| crystal | space group | case | theory | remark | result | observed |
|---|---|---|---|---|---|---|
| GeSi₂C₂Sn | P3m1, no. 156 | - | PBE+D3(BJ) | - | density of states within about 0.4 eV of the Fermi level 0.111 states/eV per atom | - |
| Ba2SnPbO6 | - | (100) film, about 9 Å thick | r2SCAN | - | ionization potential 6.11 eV | - |
| Y3AlN4 | R-3m | (11-20) surface, 5.0 Å film | HSEsol | - | electron affinity 2.48 eV | - |
| SnBiSbTe₄ | R3m, no. 160 | - | r2SCAN+rVV10 | - | electron effective mass 0.14 m_e | - |
| WSTe | R3m | sheet, 1 layer | PBE+D3(BJ) | - | cleavage energy 0.70 J/m2 | - |
| wurtzite gallium nitride | P6₃mc, no. 186 | neutral H at an interstitial site (Hᵢ), N-rich limit, 36-atom supercell | PBEsol | - | formation energy 2.87 eV | - |
| 2H-aluminum phosphide (11-20) surface | - | 9.7 Å thin film | HSE06@PBE | - | calculated smallest direct gap 2.677 eV | bulk AlP (F-43m): smallest direct gap 3.6 eV (298 K) |
| Ba₂Pb₂Hf₂ZrTiO₁₂ | Fmmm, no. 69 | - | PBE | - | hole mass (harmonic mean over directions) 0.565 m_e | - |
| TiMn2 | P63/mmc | - | PBEsol | - | density of states within about 0.4 eV of the Fermi level 1.293 states/eV per atom | - |
| B31 nickel monosilicide (0 0 1) surface | - | 5.5 Å thin film | PBE | doubtful: it includes the strain energy of another functional's geometry | surface energy 1.89 J/m2 | - |
| Al2SnO5 | Cmcm | - | rigid-ion Morse (force field) | - | shear modulus (Hill average) 84.69 GPa; Young's modulus (Hill average) 221.2 GPa; highest zone-centre vibration of the computed cell 930.0 cm⁻¹; Poisson's ratio (Hill average) 0.306; longitudinal speed of sound in a polycrystal 7.895 km/s; transverse speed of sound in a polycrystal 4.175 km/s | - |
| γ-In2S3 | P-3m1 | sheet, 3 layers | PBE+D3(BJ) | - | mean distance to the nearest neighbour 2.581 Å; height between the outermost atoms 23.94 Å; mean spacing of the layers 8.951 Å | - |
| Ca2SbBr | P-6m2 | (11-20) surface, 7.9 Å film | SCAN | doubtful: it includes the strain energy of another functional's geometry | surface energy 0.34 J/m2 | - |
| TaSi2 | I4/mmm | (001) surface, 12.2 Å film | PET-OMAD-S (machine-learned potential) | - | surface energy 2.14 J/m2 | - |
| NaLiGaH2 | I4mm | - | LDA | - | density of states within about 0.4 eV of the Fermi level 0.091 states/eV per atom | - |
| GeC2Si5 | Amm2 | neutral H interstitial, 32-atom cell | r2SCAN+rVV10 | - | density of states within about 0.4 eV of the Fermi level 0.164 states/eV per atom | - |
| TaMoN₂ | Pmm2, no. 25 | neutral O at an interstitial site (Oᵢ), 32-atom supercell | PBE | - | largest shift of a host atom 0.638 Å | - |
| Hf₂TaS₂Se₄ | Cm, no. 8 | - | r2SCAN+rVV10 | - | density of states within about 0.2 eV of the Fermi level 0.293 states/eV per atom | - |
| WGeSi (1 0 0) surface | I4mm, no. 107 | 8.1 Å thin film | optB88-vdW | doubtful: it includes the strain energy of another functional's geometry | surface energy 2.22 J/m2 | - |
| Nb₂MoSi₆ (0 0 1) surface | C222, no. 21 | 6.5 Å thin film | r2SCAN | - | density of states within about 0.2 eV of the Fermi level 0.881 states/eV per atom | - |
| ScAl₂BiO₆ | R3, no. 146 | - | SCAN | - | hole mass (harmonic mean over directions) 1.545 m_e; energy of mixing from Sc3BiO6 and Al3BiO6 in the R3 structure -42.40 meV/atom | - |
| TiSiN₂O | Cc, no. 9 | - | PBEsol | - | static dielectric constant 9.0 | - |
| PbSeO3 | P21/m | sheet, 3 layers | HSE06@PBE | - | ionization potential 6.71 eV | - |
| MoSe2 | - | P substituting for Se in a sheet, 12.5% P | PW91 | doubtful | work function 5.42 eV | - |